{"formula": "Zr₂Zn₁₆In", "sg": "R3m, no. 160", "xc": "r2SCAN meta-GGA", "first-neighbor distance r(Zn–Zn) [Å]": 2.45, "first-neighbor distance r(Zn–In) [Å]": 2.67, "first-neighbor distance r(Zr–Zn) [Å]": 2.92}
{"formula": "PbVF6", "sg": "P-1", "xc": "r2SCAN+U", "first-neighbor distance r(V–F) [Å]": 1.83, "first-neighbor distance r(Pb–F) [Å]": 2.47}
{"formula": "Zn₂CoWO₆", "sg": "R3, no. 146", "xc": "r2SCAN+U", "B0 [GPa]": 164}
{"formula": "Hf₄C₂BiS", "sg": "P-6m2, no. 187", "xc": "r2SCAN meta-GGA", "mean atoms-in-molecules (AIM) charge on Hf [e]": 1.74, "mean atoms-in-molecules (AIM) charge on C [e]": -2.30, "mean atoms-in-molecules (AIM) charge on Bi [e]": -0.95, "mean atoms-in-molecules (AIM) charge on S [e]": -1.43}
{"formula": "Tl₃Ce₃NpSe₈", "sg": "R-3m, no. 166", "xc": "HSE06 hybrid DFT", "calculated energy band gap [eV]": 1.39}
{"formula": "Y₂CoRhO₆", "sg": "P2₁/c, no. 14", "xc": "r2SCAN+U", "cell volume per atom [Å3/atom]": 10.8}
{"formula": "BaCa3Pt", "sg": "Pmn21", "xc": "r2SCAN+rVV10", "spectral width of the indefinite-permittivity range [eV]": 0.00, "mean imaginary part of the interband dielectric function from 800 to 2500 nm": 33}
{"formula": "LaYSc2Se4", "sg": "P2/m", "xc": "HSE06 hybrid DFT", "calculated energy band gap [eV]": 0.00}